Boltzmann equation in PET-MAD, on a structure that the potential relaxed and DFT didn't gives the lithium phosphide LiP2 (C2/m) (temperature: 300) an average lattice thermal conductivity at 300 K from the Boltzmann transport equation with a machine-learned potential of 6.15 W m⁻¹ K⁻¹, a lattice contribution to the thermal conductivity at 300 K, maximum over all directions (Boltzmann transport, machine-learnt potential) of 11.15 W m⁻¹ K⁻¹, a min. principal κ_L (300 K, BTE, MLIP) of 3.21 W m⁻¹ K⁻¹, a max-to-min anisotropy ratio of the phonon thermal conductivity at 300 K from BTE calculations with a machine-learned force field of 3.48, a directionally averaged lattice thermal conductivity κ_L of the isotopically pure crystal at 300 K from the phonon BTE with an ML potential of 6.18 W m⁻¹ K⁻¹ and a phonon ⟨Γ/ω⟩ at 300 K (MLIP, BTE) of 3.2 %.
Boltzmann equation in PET-MAD, on a structure that the potential relaxed and DFT didn't predicts that hydrophilite (calcium chloride) (temperature: 300) has an average lattice thermal conductivity at 300 K from the Boltzmann transport equation with a machine-learned potential of 1.82 W m⁻¹ K⁻¹, a lattice contribution to the thermal conductivity at 300 K, maximum over all directions (Boltzmann transport, machine-learnt potential) of 1.94 W m⁻¹ K⁻¹, a min. principal κ_L (300 K, BTE, MLIP) of 1.62 W m⁻¹ K⁻¹, a max-to-min anisotropy ratio of the phonon thermal conductivity at 300 K from BTE calculations with a machine-learned force field of 1.20, a directionally averaged lattice thermal conductivity κ_L of the isotopically pure crystal at 300 K from the phonon BTE with an ML potential of 1.84 W m⁻¹ K⁻¹ and a phonon ⟨Γ/ω⟩ at 300 K (MLIP, BTE) of 4.9 %. In experiments on CaCl2 (Pnnm), the thermal conductivity is 0.04 W/(cm K), or 4 W/(m K).
Boltzmann equation in PET-MAD, on a structure that the potential relaxed and DFT didn't predicts that the rubidium silver fluoride RbAgF6 (R-3) (temperature: 300) has an average lattice thermal conductivity at 300 K from the Boltzmann transport equation with a machine-learned potential of 0.71 W m⁻¹ K⁻¹, a lattice contribution to the thermal conductivity at 300 K, maximum over all directions (Boltzmann transport, machine-learnt potential) of 0.79 W m⁻¹ K⁻¹, a min. principal κ_L (300 K, BTE, MLIP) of 0.67 W m⁻¹ K⁻¹, a max-to-min anisotropy ratio of the phonon thermal conductivity at 300 K from BTE calculations with a machine-learned force field of 1.18, a directionally averaged lattice thermal conductivity κ_L of the isotopically pure crystal at 300 K from the phonon BTE with an ML potential of 0.71 W m⁻¹ K⁻¹ and a phonon ⟨Γ/ω⟩ at 300 K (MLIP, BTE) of 7.2 %.
Boltzmann equation in PET-MAD, on a structure that the potential relaxed and DFT didn't predicts that K2NaAlP2 (Ibam) (temperature: 300) has an average lattice thermal conductivity at 300 K from the Boltzmann transport equation with a machine-learned potential of 2.73 W m⁻¹ K⁻¹, a lattice contribution to the thermal conductivity at 300 K, maximum over all directions (Boltzmann transport, machine-learnt potential) of 3.91 W m⁻¹ K⁻¹, a min. principal κ_L (300 K, BTE, MLIP) of 1.60 W m⁻¹ K⁻¹, a max-to-min anisotropy ratio of the phonon thermal conductivity at 300 K from BTE calculations with a machine-learned force field of 2.44, a directionally averaged lattice thermal conductivity κ_L of the isotopically pure crystal at 300 K from the phonon BTE with an ML potential of 2.74 W m⁻¹ K⁻¹ and a phonon ⟨Γ/ω⟩ at 300 K (MLIP, BTE) of 1.9 %.
Boltzmann equation in PET-MAD, on a structure that the potential relaxed and DFT didn't gives the aluminum hafnium fluoride AlHfF7 (P21) (temperature: 300) an average lattice thermal conductivity at 300 K from the Boltzmann transport equation with a machine-learned potential of 4.59 W m⁻¹ K⁻¹, a lattice contribution to the thermal conductivity at 300 K, maximum over all directions (Boltzmann transport, machine-learnt potential) of 5.04 W m⁻¹ K⁻¹, a min. principal κ_L (300 K, BTE, MLIP) of 4.29 W m⁻¹ K⁻¹, a max-to-min anisotropy ratio of the phonon thermal conductivity at 300 K from BTE calculations with a machine-learned force field of 1.18, a directionally averaged lattice thermal conductivity κ_L of the isotopically pure crystal at 300 K from the phonon BTE with an ML potential of 4.59 W m⁻¹ K⁻¹ and a phonon ⟨Γ/ω⟩ at 300 K (MLIP, BTE) of 2.1 %.
Boltzmann equation in PET-MAD, on a structure that the potential relaxed and DFT didn't gives BaNa2GeTe4 (I-42d) (temperature: 300) an average lattice thermal conductivity at 300 K from the Boltzmann transport equation with a machine-learned potential of 0.54 W m⁻¹ K⁻¹, a lattice contribution to the thermal conductivity at 300 K, maximum over all directions (Boltzmann transport, machine-learnt potential) of 0.73 W m⁻¹ K⁻¹, a min. principal κ_L (300 K, BTE, MLIP) of 0.45 W m⁻¹ K⁻¹, a max-to-min anisotropy ratio of the phonon thermal conductivity at 300 K from BTE calculations with a machine-learned force field of 1.63, a directionally averaged lattice thermal conductivity κ_L of the isotopically pure crystal at 300 K from the phonon BTE with an ML potential of 0.55 W m⁻¹ K⁻¹ and a phonon ⟨Γ/ω⟩ at 300 K (MLIP, BTE) of 5.1 %.
Boltzmann equation in PET-MAD, on a structure that the potential relaxed and DFT didn't predicts that hafnium tetrafluoride (HfF4) (I41/amd) (temperature: 300) has an average lattice thermal conductivity at 300 K from the Boltzmann transport equation with a machine-learned potential of 3.35 W m⁻¹ K⁻¹, a lattice contribution to the thermal conductivity at 300 K, maximum over all directions (Boltzmann transport, machine-learnt potential) of 3.87 W m⁻¹ K⁻¹, a min. principal κ_L (300 K, BTE, MLIP) of 2.31 W m⁻¹ K⁻¹, a max-to-min anisotropy ratio of the phonon thermal conductivity at 300 K from BTE calculations with a machine-learned force field of 1.68, a directionally averaged lattice thermal conductivity κ_L of the isotopically pure crystal at 300 K from the phonon BTE with an ML potential of 3.36 W m⁻¹ K⁻¹ and a phonon ⟨Γ/ω⟩ at 300 K (MLIP, BTE) of 4.4 %.
Boltzmann equation in PET-MAD, on a structure that the potential relaxed and DFT didn't predicts that alpha-quartz silica (temperature: 300) has an average lattice thermal conductivity at 300 K from the Boltzmann transport equation with a machine-learned potential of 6.65 W m⁻¹ K⁻¹, a lattice contribution to the thermal conductivity at 300 K, maximum over all directions (Boltzmann transport, machine-learnt potential) of 9.85 W m⁻¹ K⁻¹, a min. principal κ_L (300 K, BTE, MLIP) of 5.06 W m⁻¹ K⁻¹, a max-to-min anisotropy ratio of the phonon thermal conductivity at 300 K from BTE calculations with a machine-learned force field of 1.95, a directionally averaged lattice thermal conductivity κ_L of the isotopically pure crystal at 300 K from the phonon BTE with an ML potential of 6.67 W m⁻¹ K⁻¹ and a phonon ⟨Γ/ω⟩ at 300 K (MLIP, BTE) of 1.9 %. As measured, it has a thermal conductivity of 7.6 W/(m K) (quartz, 293 K).
Boltzmann equation in PET-MAD, on a structure that the potential relaxed and DFT didn't predicts that IrTeI (C2/m) (temperature: 300) has an average lattice thermal conductivity at 300 K from the Boltzmann transport equation with a machine-learned potential of 9.06 W m⁻¹ K⁻¹, a directionally averaged lattice thermal conductivity κ_L of the isotopically pure crystal at 300 K from the phonon BTE with an ML potential of 9.11 W m⁻¹ K⁻¹, a phonon ⟨Γ/ω⟩ at 300 K (MLIP, BTE) of 0.7 %, a relative coherence contribution to the lattice thermal conductivity at 300 K (BTE, machine-learned potential) of 0.0 %, a fraction of the scattering of heat-carrying phonons arising from four-phonon (4ph) processes at 300 K in a Boltzmann transport calculation with a machine learning interatomic potential (MLIP) of 5 % and a κ-weighted median phonon MFP (MLIP, BTE, 300 K) of 50.5 nm.
Boltzmann equation in PET-MAD, on a structure that the potential relaxed and DFT didn't predicts that ZnSrAsF (P4/nmm) (temperature: 300) has an average lattice thermal conductivity at 300 K from the Boltzmann transport equation with a machine-learned potential of 3.99 W m⁻¹ K⁻¹, a lattice contribution to the thermal conductivity at 300 K, maximum over all directions (Boltzmann transport, machine-learnt potential) of 4.67 W m⁻¹ K⁻¹, a min. principal κ_L (300 K, BTE, MLIP) of 2.62 W m⁻¹ K⁻¹, a max-to-min anisotropy ratio of the phonon thermal conductivity at 300 K from BTE calculations with a machine-learned force field of 1.78, a directionally averaged lattice thermal conductivity κ_L of the isotopically pure crystal at 300 K from the phonon BTE with an ML potential of 4.01 W m⁻¹ K⁻¹ and a phonon ⟨Γ/ω⟩ at 300 K (MLIP, BTE) of 2.5 %.
Boltzmann equation in PET-MAD, on a structure that the potential relaxed and DFT didn't predicts that barium antimonate (BaSb2O6) (P-31m) (temperature: 300) has an average lattice thermal conductivity at 300 K from the Boltzmann transport equation with a machine-learned potential of 7.67 W m⁻¹ K⁻¹, a lattice contribution to the thermal conductivity at 300 K, maximum over all directions (Boltzmann transport, machine-learnt potential) of 9.54 W m⁻¹ K⁻¹, a min. principal κ_L (300 K, BTE, MLIP) of 3.93 W m⁻¹ K⁻¹, a max-to-min anisotropy ratio of the phonon thermal conductivity at 300 K from BTE calculations with a machine-learned force field of 2.42, a directionally averaged lattice thermal conductivity κ_L of the isotopically pure crystal at 300 K from the phonon BTE with an ML potential of 7.72 W m⁻¹ K⁻¹ and a phonon ⟨Γ/ω⟩ at 300 K (MLIP, BTE) of 1.0 %.
Boltzmann equation in PET-OMat (on a structure that the potential relaxed and DFT didn't) gives the strontium zirconium vanadium oxide SrZrV2O8 (I-4) (temperature: 300) an average lattice thermal conductivity at 300 K from the Boltzmann transport equation with a machine-learned potential of 1.80 W m⁻¹ K⁻¹, a lattice contribution to the thermal conductivity at 300 K, maximum over all directions (Boltzmann transport, machine-learnt potential) of 2.00 W m⁻¹ K⁻¹, a min. principal κ_L (300 K, BTE, MLIP) of 1.40 W m⁻¹ K⁻¹, a max-to-min anisotropy ratio of the phonon thermal conductivity at 300 K from BTE calculations with a machine-learned force field of 1.40, a directionally averaged lattice thermal conductivity κ_L of the isotopically pure crystal at 300 K from the phonon BTE with an ML potential of 1.80 W m⁻¹ K⁻¹ and a phonon ⟨Γ/ω⟩ at 300 K (MLIP, BTE) of 6.2 %.